## Al5GaAs5Sb in Pm, Sn at the As position (site 5 of 5), substitution level 1/20
r²SCAN results
computed widest gap near the Fermi level: 1.231 eV
computed gap between filled and empty levels: 0.000 eV